crystal; system; method; remark; result
Ruddlesden-Popper form of Sr5Ti4O13; (001) film clamped to the lattice of LaNiO3, space group Ccce, the ideal Ruddlesden-Popper cell's axes a ≤ b, single domain at 0 K and fixed strain; LDA; the same calculation in r2SCAN+rVV10 missed its lab check; "out-of-plane ε_r between E = −1 and +1 MV/cm 65.1; out-of-plane polarization change ΔP_⊥ under an applied field of 1 MV/cm 5.67 μC cm⁻²; energy stored per unit volume at a through-thickness field of 1 MV/cm 2.78 J/cm³"
perovskite BaZrO3 with 1 Mg for Zr and 1 O vacancy in 8 formula units; lowest arrangement found, stress-free, space group Cm, pseudocubic axes a ≤ b ≤ c, single domain at 0 K and fixed strain; PBEsol; "not checked against measurements; functionals disagree on whether it's polar; the cell is polar, so this may be a frozen ferroelectric's response"; "c-axis relative permittivity between −1 and +1 MV/cm 51.3; dielectric polarization induced by a c-axis bias of 1 MV/cm of the stiffer polarity 4.42 μC cm⁻²; stored energy density U for a 1 MV/cm field in the less polarizable sense of the c axis 2.20 J/cm³; electric polarisation induced by a 1 MV/cm field in the more polarisable sense of the c axis 4.49 μC cm⁻²; U_stored (E = 1 MV/cm, E ∥ c, softer polarity) 2.23 J/cm³"
PbTiO3 perovskite; (111) film, ε_∥ = 0% (biaxial), Cm, pc axes a ≤ b ≤ c, single domain at 0 K, clamped; LDA; "the same calculation in r2SCAN+rVV10 missed its lab check; the field probably drives it into or near another form; the cell is polar, so this may be a frozen ferroelectric's response"; "out-of-plane ε_r between E = −1 and +1 MV/cm 280; induced OOP polarization at 1 MV/cm (dielectrically stiffer sense) 12.88 μC cm⁻²; energy stored per unit volume at a through-thickness field of 1 MV/cm of the stiffer polarity 5.56 J/cm³"
Mg-doped rock-salt SrO (4 Mg replacing Sr in 16 formula units); one SQS supercell relaxed to zero stress, P1 symmetry, a_pc ≤ b_pc ≤ c_pc, monodomain, fixed-strain response at T = 0 K; PBEsol; not checked against measurements; "dielectric constant along a between fields of ±1 MV/cm 32.0; polarization change ΔP along a under 1 MV/cm applied in the dielectrically stiffer sense 2.62 μC cm⁻²; energy storage density at 1 MV/cm along the a axis, in the stiffer sense 1.27 J/cm³; induced polarization P_ind (1 MV/cm, E ∥ a, softer sense) 2.87 μC cm⁻²; a-axis stored energy density U at 1 MV/cm for the softer polarity 1.43 J/cm³"
anatase TiO2 with 3 V for Ti and 1 Li for Ti in 16 formula units; lowest arrangement found, stress-free, space group P1, the ideal anatase cell's axes a ≤ b, single domain at 0 K and fixed strain; PBEsol; "the same calculation in r2SCAN+rVV10 missed its lab check; the cell is polar, so this may be a frozen ferroelectric's response"; "effective k value along b over ±1 MV/cm 67.1; induced dipole moment per unit volume along b at 1 MV/cm (dielectrically stiffer sense) 5.78 μC cm⁻²; b-axis energy storage density (ESD) at 1 MV/cm in the stiffer sense 2.71 J/cm³; induced polarisation along the b axis at 1 MV/cm (softer polarity) 5.94 μC cm⁻²; ESD at 1 MV/cm along b (softer bias polarity) 2.71 J/cm³"
(001) superlattice composed of the perovskites BaTiO3 and BaSnO3; 3 and 1 cation planes in turn, stress-free, space group Amm2, pseudocubic axes a ≤ b, single domain at 0 K and fixed strain; PBEsol; "the same calculation in r2SCAN+rVV10 missed its lab check; the cell is polar, so this may be a frozen ferroelectric's response"; "dielectric constant perpendicular to the layers from a finite difference between ±1 MV/cm 53.1; P(1 MV/cm) − P(0) normal to the layers 4.61 μC cm⁻²; energy storage density (ESD) for a cross-plane field of 1 MV/cm 2.29 J/cm³"
anatase TiO2 with 1 Zn for Ti and 1 W for Ti in 16 formula units; lowest arrangement found, stress-free, space group Pmm2, the ideal anatase cell's axes a ≤ b, single domain at 0 K and fixed strain; PBEsol; the same calculation in r2SCAN+rVV10 missed its lab check; "dielectric constant along a between fields of ±1 MV/cm 72.5; ΔP_a at E = 1 MV/cm 6.33 μC cm⁻²; dielectric energy density under a field of 1 MV/cm applied along a 2.94 J/cm³"
(111) SrO/BaO superlattice in the rock-salt structure; (m, n) = (2, 2) cation planes, relaxed to stress σ = 0, SG R-3m, pc axes a ≤ b ≤ c, single domain, T = 0 K, const. strain; PBEsol; not checked against measurements; "dielectric constant perpendicular to the layers from a finite difference between ±1 MV/cm 35.7; P(1 MV/cm) − P(0) normal to the layers 3.07 μC cm⁻²; energy storage density (ESD) for a cross-plane field of 1 MV/cm 1.53 J/cm³"